Computed values

We ran DD-PBE0 on the Cl_O defect in a-In-Ga-O (In/Ga = 1/2) (at an O site with original Ga–O bond lengths of 1.87, 1.88 and 2.04 Å) (remark: a learned potential made the glass; not checked against measurements; one site in one model) and found that its energy of the oxygen vacancy filling reaction with half a molecule of Cl<sub>2</sub> (defect charge 0 unfilled and +1 filled, Fermi level at the conduction band minimum, negative if favoured) is -1.47 eV and its energy of the oxygen vacancy filling reaction with half a molecule of Cl<sub>2</sub> (defect charge +2 unfilled and +1 filled, Fermi level at the conduction band minimum, negative if favoured) is -2.02 eV.

We ran HSE06 ΔSCF on r²SCAN geometries on an O atom (neighbours In at 2.09 Å (which has 5 O), In at 2.14 Å (5 O), In at 2.22 Å (5 O), In at 2.32 Å (5 O); 2.66 Å from the defect) at an O vacancy (charge +2; the missing O was bonded to 3 In; nearest metals In at 2.3 Å, In at 2.5 Å, In at 2.7 Å, Ga at 3.2 Å and Ga at 3.6 Å) in InGaZnO<sub>4</sub> (amorphous, low density, 4.75 g/cm³) (remark: not checked against measurements; a learned potential made the glass; without the cell's charged background, about 0.2 eV higher per unit of positive charge) and found that its O 1s BE shift vs. mean O BE of the defect-free film is 0.64 eV.

We ran rev-vdW-DF2 on SiClCH2CHCH2* → CH2CHCH2* + SiCl* on Ni/Si-terminated NiSi(111) (remark: not checked against measurements; the surface itself rearranges) and found that its reaction energy at infinite separation of the adsorbed species is -0.71 eV.

When the reaction Ge-O + H2 → Ge-H + H-O of one molecule with one Ge-O bond in amorphous GeO2 (at one 1.77 Å bond picked for a low transition state, with the attacked Ge bonded to 4 O, and the leaving O to 2 Ge at an angle of 116° to the bond, in the product) is calculated with r²SCAN+rVV10 (remark: a learned potential made the glass; reducing the cations instead may be far more favourable), the Bader charge on Ge at the site of attack is 2.17 e, the QTAIM charge of the leaving O atom is -1.23 e, the Bader charge on the attacking H atom of the molecule is -0.20 e and the q<sub>Bader</sub>(transferred H) is 0.64 e.

When wurtzite AlN with Be on 25% of the cation sites and Ge on 25% of the cation sites (stress-free, one quasi-random Al24Be12Ge12N48 cell, single domain) is calculated with DFT-LDA (remark: the same calculation in r2SCAN+rVV10 missed its lab check), the d33 piezoelectric coefficient is 3.6 pm/V, the d31 piezoelectric coefficient is -1.6 pm/V, the d15 piezoelectric coefficient is -2.4 pm/V and the substrate-clamped piezoelectric response d33,f along c is 2.84 pm/V.

We ran RPBE on MeOH adsorbed on bare β-Mo2N(001) (coverage 0.69 per nm², intact) (remark: the surface is metastable, as it has a lower form) and found that its shortest bond from adsorbate O to surface Mo is 2.36 angstrom.

We ran r²SCAN+rVV10 on a surface Ir atom (bonded to 9 Ir, and to Cl of the adsorbate; 1.2 Å below the adsorbate-free surface's top heavy atom; one of 2 alike) beside reacted SiH2Cl2 (split into ClHSi (on Ir and O), OH (with O from the slab, with no bond to the surface) and Cl (on Ir)) on (2×2) phase of fcc-site O on Ir(111) at 1/4 ML coverage (adsorbate coverage of 0.98 per nm²) (remark: other products may be lower) and found that its minimum Ir–Ir bond length is 2.69 angstrom, its Ir-Ir bond length (max) is 2.75 angstrom and its Ir–Cl bond length to the adsorbate is 2.46 angstrom.

When SiH<sub>3</sub>(NiPr<sub>2</sub>) on hydroxylated m-HfO<sub>2</sub> (-111) with 2.3 on-top OH, 2.3 bridging OH and 2.3 co-adsorbed H<sub>2</sub>O molecules per nm² (0.76 intact molecules per nm²) is calculated with rev-vdW-DF2//r²SCAN+rVV10 (remark: not checked against measurements), the adsorption energy E<sub>ads</sub> (negative = exothermic) is -0.64 eV.

When the reaction of Ti(N(CH<sub>3</sub>)<sub>2</sub>)2Cl<sub>2</sub>* with AlI<sub>2</sub>* to give Ti(N(CH<sub>3</sub>)<sub>2</sub>)2Cl* and AlClI<sub>2</sub>* on Al-terminated γ-TiAl(110) is calculated with rev-vdW-DF2 (remark: this method puts whole depositions too far uphill), the reaction energy at infinite separation of the adsorbed species is 0.17 eV.

When a Cl atom (bonded to Al, and to 2 Mo of the surface) of intact adsorbed AlCl3 on bare Mo(110) (coverage 0.89 per nm²) is calculated with r²SCAN+rVV10 (remark: at best metastable, as a reacted form is lower), the bond distance R(Cl–Al) is 2.41 angstrom, the shortest Cl–Mo bond length to the surface is 2.58 angstrom, the longest adsorbate–surface Cl–Mo bond is 2.66 angstrom and the vertical distance above the highest heavy atom of the adsorbate-free surface is 2.3 angstrom.

We ran r²SCAN on HfO<sub>2</sub> (Pbcn, SG 60) with magnesium at 3.12% of cation sites, charge neutrality being kept by oxygen vacancies at 1.56% of oxygen sites (epitaxially strained to the (111) plane of the polar phase at +3% biaxial strain, in its own lowest-energy orientation, single Hf<sub>31</sub>MgO<sub>63</sub> SQS) (remark: not checked against measurements) and found that its smallest pseudocubic lattice constant is 5.016 angstrom, its middle pseudocubic lattice parameter is 5.220 angstrom and its length of the longest pseudocubic cell edge is 5.580 angstrom.

When gaseous MoCl2I⁻ (quintet, anion of: dichloroiodomolybdenum) is calculated with ωB97X-D3(BJ), the centre-to-ligand Mo–Cl distance is 2.392 angstrom, the Mo–I distance is 2.660 angstrom, the Cl-Mo-Cl bond angle is 147 deg, the minimum Cl-Mo-I angle is 106 deg and the maximum Cl-Mo-I angle is 107 deg.

When the gas-phase reaction MoF5 → MoF4 + F is calculated with ωB97M(2)//PBE0-D3(BJ), the enthalpy of reaction at 298 K is 395.7 kJ/mol.

When F<sub>i</sub> migration in trigonal NTa<sub>2</sub> (P-31m) (rate-limiting transition state for 3D diffusion, F with 4 Ta and 3 N neighbors) is calculated with r²SCAN, the shortest fluorine-tantalum distance is 2.05 angstrom, the shortest fluorine-nitrogen distance is 2.23 angstrom, the distance between the F atom and the closest Ta site of the perfect lattice is 1.70 angstrom and the F jump distance is 2.50 angstrom.

When the Σ3 (111)[1-10] symmetric tilt grain boundary in rock-salt HfN is calculated with PBEsol with spin–orbit coupling + Landauer transport (remark: the same calculation in r2SCAN missed its lab check on pure metals' clean boundaries), the resistance–area product (RA) is 0.652 fΩ m², the R̄ is 43.2 % and the ballistic Landauer conductance per unit area is 0.6634 ×10¹⁵ S/m².

We ran HSE06 on r²SCAN geometries on an In atom (neighbours O at 2.12, 2.12, 2.13, 2.19 and 2.27 Å; nearest metal In at 3.10 Å; 4.94 Å from the defect) at an O vacancy (charge +1; the missing O was bonded to 2 In, 1 Ga and 1 Zn; nearest metals Ga at 1.9 Å, In at 2.4 Å, In at 2.5 Å, Zn at 2.5 Å and In at 3.6 Å) in a-InGaZnO (In:Ga:Zn = 3:1:1) (remark: not checked against measurements; a learned potential made the glass; it may ionize in a larger cell; this method's Ga and In couplings were 30 to 70% too small in two measured radicals; the isotropic part lacks core polarization; this form is never the stable one in HSE06) and found that its isotropic part of the ¹¹⁵In hyperfine tensor is 262 MHz, its principal hyperfine parameter A<sub>ii</sub> of ¹¹⁵In (smallest in magnitude) is 259 MHz, its A<sub>mid</sub>(¹¹⁵In) (hyperfine principal value of intermediate magnitude) is 259 MHz and its ¹¹⁵In hyperfine interaction along the principal axis of strongest coupling is 267 MHz.